First-principles data

| Compound | Symmetry | Case | Functional | Longest distance from Ga to its first shell of neighbours [Å] | Strain normal to the (001) plane [%] |
|---|---|---|---|---|---|
| In3Ga3N4As2 | Cm | under biaxial strain of +3% in the (001) plane | DFT-PBEsol | 2.961 | -1.785 |
| Ga3Al3NAs5 | Pmm2 | under biaxial strain of +1.6% in the (001) plane | DFT-PBE | 2.474 | -1.510 |